Computed values

crystal; symmetry; system; functional; remark; result
Mo; Im-3m; under a constant hydrostatic pressure of 8 GPa, in tension along [111], other stresses relaxed, stress and strain counted from the hydrostatic state; r2SCAN; -; "transverse strain (along [1-10], at 1% tensile strain) -0.3 %; transverse strain (along [1-10], at 2.5% tensile strain) -0.8 %; transverse strain (along [1-10], at 5% tensile strain) -1.6 %; transverse strain (along [1-10], at 7.5% tensile strain) -2.3 %; transverse strain (along [1-10], at 10% tensile strain) -3.0 %; transverse strain (along [1-10], at 12.5% tensile strain) -3.7 %"
GaAs; F-43m; under a constant hydrostatic pressure of 4 GPa, in tension along [100], other stresses relaxed, stress and strain counted from the hydrostatic state; r2SCAN; -; "transverse strain (perpendicular to the load and to [010], at 1% tensile strain) -0.3 %; transverse strain (perpendicular to the load and to [010], at 2.5% tensile strain) -0.8 %; transverse strain (perpendicular to the load and to [010], at 5% tensile strain) -1.5 %; transverse strain (perpendicular to the load and to [010], at 7.5% tensile strain) -2.2 %; transverse strain (perpendicular to the load and to [010], at 10% tensile strain) -2.8 %; transverse strain (perpendicular to the load and to [010], at 12.5% tensile strain) -3.3 %"
LiTaO3; R3c; LiNbO3-type structure, in tension along [10-10], other stresses relaxed; r2SCAN; -; transverse strain (perpendicular to the load and to [-12-10], at 10% tensile strain) -1.6 %
CoSi2; Fm-3m; fluorite-type structure, in tension along [100], other stresses relaxed; r2SCAN; "run without spin, though a magnetic state lies lower at the highest stress; past the first instability in r2SCAN"; "transverse strain (perpendicular to the load and to [010], at 45% tensile strain) -9.2 %; transverse strain (perpendicular to the load and to [010], at 47.5% tensile strain) -9.4 %; transverse strain (perpendicular to the load and to [010], at 50% tensile strain) -9.6 %; transverse strain (perpendicular to the load and to [010], at 52.5% tensile strain) -9.7 %; transverse strain (perpendicular to the load and to [010], at 55% tensile strain) -9.9 %; transverse strain (perpendicular to the load and to [010], at 57.5% tensile strain) -10.0 %"
Ta; Im-3m; in tension along [210], other stresses relaxed; r2SCAN; -; "transverse strain (perpendicular to the load and to [001], at 1% tensile strain) -0.3 %; transverse strain (perpendicular to the load and to [001], at 2.5% tensile strain) -0.7 %; transverse strain (perpendicular to the load and to [001], at 5% tensile strain) -1.4 %; transverse strain (perpendicular to the load and to [001], at 7.5% tensile strain) -1.8 %; transverse strain (perpendicular to the load and to [001], at 10% tensile strain) -1.2 %; transverse strain (perpendicular to the load and to [001], at 12.5% tensile strain) -0.8 %"
WSi2; I4/mmm; C11b structure, under a constant hydrostatic pressure of 4 GPa, in tension along [001], other stresses relaxed, stress and strain counted from the hydrostatic state; r2SCAN; past the first instability in r2SCAN; "transverse strain (perpendicular to the load and to [100], at 10% tensile strain) -1.7 %; transverse strain (perpendicular to the load and to [100], at 12.5% tensile strain) -2.1 %; transverse strain (perpendicular to the load and to [100], at 15% tensile strain) -2.5 %; transverse strain (perpendicular to the load and to [100], at 17.5% tensile strain) -2.8 %; transverse strain (perpendicular to the load and to [100], at 20% tensile strain) -3.1 %; transverse strain (perpendicular to the load and to [100], at 22.5% tensile strain) -3.5 %"
Si; Fd-3m; ordered alloy with Se on 1 of 16 Si sites, neutral Si15Se cell of symmetry F-43m, in tension along [111], other stresses relaxed; r2SCAN; -; "transverse strain (perpendicular to the load and to [1-10], at 1% tensile strain) -0.3 %; transverse strain (perpendicular to the load and to [1-10], at 2.5% tensile strain) -0.7 %; transverse strain (perpendicular to the load and to [1-10], at 3.1% tensile strain) -0.8 %; transverse strain (perpendicular to the load and to [1-10], at 3.8% tensile strain) -0.9 %; transverse strain (perpendicular to the load and to [1-10], at 4.1% tensile strain) -1.0 %"
TiN; Fm-3m; under a constant hydrostatic pressure of 8 GPa, in tension along [100], other stresses relaxed, stress and strain counted from the hydrostatic state; r2SCAN; past the first instability in r2SCAN; "transverse strain (along [010], at 10% tensile strain) -1.4 %; transverse strain (along [010], at 12.5% tensile strain) -1.8 %; transverse strain (along [010], at 15% tensile strain) -2.1 %; transverse strain (along [010], at 17.5% tensile strain) -2.4 %; transverse strain (along [010], at 20% tensile strain) -2.7 %"